Simulation summary

| formula | symmetry | case | functional | remark | result |
|---|---|---|---|---|---|
| monoclinic TiGeSiO6 | P2 | -3% uniaxial strain along [010], other dimensions held | DFT (PBEsol) | - | energy relative to the unstrained structure 6.944 meV atom⁻¹; uniaxial stress (+ tensile, − compressive) -4.130 GPa |
| Bi5SbS9 | - | 2D sheet, +2% biaxial strain in its plane | DFT (PBEsol) | - | energy relative to the unstrained structure 5.921 meV atom⁻¹; average in-plane stress (tensile positive) 1.717 N/m |
| β-tridymite SiO2 | P63/mmc | -1% biaxial strain in the (11-20) plane | BKS (force field) | - | energy relative to the unstrained structure 2.541 meV atom⁻¹; mean in-plane stress (negative in compression) -2.390 GPa |
| tetragonal MnFeNi6 | P4/mmm | +0.8% biaxial strain in the (001) plane | MACE-MPA-0 (machine-learned potential) | - | energy relative to the unstrained structure 1.268 meV atom⁻¹; mean in-plane stress (negative in compression) 2.200 GPa |
| hexagonal ordered Al0.75In0.25N | P6_3mc | +3% biaxial strain in the (0001) plane | PET-OMat-S (machine-learned potential) | - | energy relative to the unstrained structure 22.80 meV atom⁻¹; mean in-plane stress (negative in compression) 9.807 GPa |
| rhombohedral Cd2Hg2ZnTe5 | R3m | +1.5% biaxial strain in the (0001) plane, other dimensions held | DFT (PBEsol) | - | energy relative to the unstrained structure 4.521 meV atom⁻¹; mean in-plane stress (negative in compression) 1.333 GPa |
| orthorhombic ordered W0.25Mo0.75Se2 | Pmm2 | +2.25% uniaxial strain along [100] | GFN1-xTB (tight binding) | doubtful: it relaxed to a cell whose proportions differ from the given one's by over 8% | energy relative to the unstrained structure 3.882 meV atom⁻¹; uniaxial stress (+ tensile, − compressive) 2.753 GPa |
| double perovskite Cs2AgAsCl6 | Fm-3m | -1.2% uniaxial strain along [001] | DFT (PBEsol) | - | energy relative to the unstrained structure 0.642 meV atom⁻¹; uniaxial stress (+ tensile, − compressive) -0.660 GPa |
| hexagonal H2CdO2 | - | -1.6% biaxial strain in the (0001) plane | PBE+D3(BJ) | - | energy relative to the unstrained structure 2.615 meV atom⁻¹; mean in-plane stress (negative in compression) -2.351 GPa |
| Ga4PAsSb2 | Pm | -1.2% uniaxial strain along [100] | PBE+D3 | - | energy relative to the unstrained structure 0.765 meV atom⁻¹; uniaxial stress (+ tensile, − compressive) -0.780 GPa |
| rock-salt NbC | - | -0.8% biaxial strain in the (001) plane | PET-OMat-S (machine-learned potential) | - | energy relative to the unstrained structure 3.010 meV atom⁻¹; mean in-plane stress (negative in compression) -5.431 GPa |
| tetragonal La2YAl3O9 | P4/mmm | -0.75% biaxial strain in the (001) plane | r2SCAN meta-GGA | - | energy relative to the unstrained structure 1.571 meV atom⁻¹; mean in-plane stress (negative in compression) -3.229 GPa |
| hexagonal ScTi6Nb | P-6m2 | +3% shear strain between [1-100] and [0001] | MACE-MPA-0 (machine-learned potential) | - | energy relative to the unstrained structure 1.581 meV atom⁻¹; σ_shear 0.944 GPa |
| tetragonal ordered Zr0.5Ti0.5Se2 | I-4m2 | +3% uniaxial strain along [100], other dimensions held | GFN1-xTB (tight binding) | doubtful: the cell isn't fully relaxed | energy relative to the unstrained structure 42.63 meV atom⁻¹; uniaxial stress (+ tensile, − compressive) 3.399 GPa |
| trigonal ZrNb5CN5 | P3m1 | +1% uniaxial strain along [11-20] | PET-OMat-S (machine-learned potential) | - | energy relative to the unstrained structure 1.324 meV atom⁻¹; uniaxial stress (+ tensile, − compressive) 3.895 GPa |
| orthorhombic CdSeO3 | Pnma | +3.38% shear strain between [010] and [100] | DFT (PBEsol) | - | energy relative to the unstrained structure 0.934 meV atom⁻¹; σ_shear 0.644 GPa |
| monoclinic Sn2Ge2SeSTe2 | Pm | -3% biaxial strain in the (001) plane | r2SCAN+rVV10 | doubtful | energy relative to the unstrained structure 13.04 meV atom⁻¹ |
| orthorhombic Ag5InSnSb | Pmm2 | +3% biaxial strain in the (001) plane | DFT (PBEsol) | doubtful | energy relative to the unstrained structure 5.941 meV atom⁻¹ |
| hexagonal InAl3C3 | P-6m2 | +0.75% uniaxial strain along [1-100] | MACE-MPA-0 (machine-learned potential) | - | energy relative to the unstrained structure 0.426 meV atom⁻¹; uniaxial stress (+ tensile, − compressive) 1.337 GPa |
| rhombohedral AsI3 | R-3 | +2% uniaxial strain along [1-100] | r2SCAN+D3(BJ) | - | energy relative to the unstrained structure 0.924 meV atom⁻¹; uniaxial stress (+ tensile, − compressive) 0.392 GPa |
| cubic Fe7W | Im-3m | +1.5% shear strain between [110] and [001] | EAM (force field) | - | energy relative to the unstrained structure 1.106 meV atom⁻¹; σ_shear 1.955 GPa |
| rhombohedral ordered Sn0.375Si0.625 | R3m | +1.6% biaxial strain in the (0001) plane | GFN1-xTB (tight binding) | - | energy relative to the unstrained structure 4.255 meV atom⁻¹; mean in-plane stress (negative in compression) 1.678 GPa |
| La2PbS4 | I-42d | -1.6% biaxial strain in the (110) plane | PET-OMAD-S (machine-learned potential) | - | energy relative to the unstrained structure 3.497 meV atom⁻¹; mean in-plane stress (negative in compression) -1.551 GPa |
| PtS | P42/mmc | +5.4% shear strain between [110] and [001] | PET-OMAD-S (machine-learned potential) | - | energy relative to the unstrained structure 3.857 meV atom⁻¹; σ_shear 1.135 GPa |